MnAu5Cu in P4/mmm, No. 123, neutral point defect V_Mn, 28-atom cell; r2SCAN; N(E) within ~0.4 eV of E_F: 0.238 states/eV per atom; spin polarization near the Fermi level: 7.46 %; total magnetic moment per cell: 14.48 μB; largest local spin magnetic moment μ_spin: 4.327 μB
YSc5C2 in C2/m, No. 12; PBEsol (remark: doubtful: it relaxed to a cell whose proportions differ from the given one's by over 8%); N(E) within ~0.4 eV of E_F: 1.078 states/eV per atom; polycrystalline shear modulus in the Voigt-Reuss-Hill approximation: 46.86 GPa; isotropic Young's modulus in the Voigt–Reuss–Hill (VRH) scheme: 115.7 GPa; maximum zone-centre vibrational frequency of the computational cell: 499.0 1/cm; enthalpy of mixing ΔH_mix from the Immm end members Y3C and Sc3C: 14.74 meV per atom; ν_VRH: 0.234